At the PBEsol level, Nb at the Σ11 (113)[1-10] symmetric tilt grain boundary in bcc Mo (one solute atom per 0.99 nm²) (remark: only its sign in r2SCAN was checked against measurements) shows a change in ideal work of separation per segregant atom, Rice-Wang thermodynamic model, segregant at its most favourable site on either fracture surface (negative if embrittling) of 0.39 eV.
At the r²SCAN level, Mn at the (10-13)[1-210] symmetric tilt grain boundary of hcp Ru (one solute atom per 0.67 nm²) (remark: only its sign was checked against measurements; the host has moments that may be an artifact) shows a change in ideal work of separation per segregant atom, Rice-Wang thermodynamic model, segregant at its most favourable site on either fracture surface (negative if embrittling) of -0.69 eV and a change in ideal work of separation per area, solute in its most stable free-surface site on either side of -0.17 J/m2.
At the PBEsol level, Cl at the Σ11 (332)[1-10] symmetric tilt grain boundary in fcc Cu (one solute atom per 1.20 nm²) (remark: only its sign in r2SCAN was checked against measurements) shows a change in ideal work of separation per segregant atom, Rice-Wang thermodynamic model, segregant at its most favourable site on either fracture surface (negative if embrittling) of -3.02 eV.